First-principles data

1. an O vacancy with added S near the interface of amorphous HfO2 on amorphous In3GaZn2O8, 0.1 Å into the amorphous HfO2 from interface 1: HISS (remark: one site in one model; a lower state of another sort isn't counted; a lower structure may be missing; includes a wider rearrangement of the stack; not checked against measurements) energy of the passivation reaction exchanging atoms with orthorhombic S$_{8}$ (negative if exothermic), Fermi energy at mid-gap of amorphous In$_{3}$GaZn$_{2}$O$_{8}$ 0.15 eV, passivation reaction energy using H$_{2}$S as the source and giving off H$_{2}$ (negative for exothermic), with E$_{F}$ at mid-gap of amorphous In$_{3}$GaZn$_{2}$O$_{8}$ 0.64 eV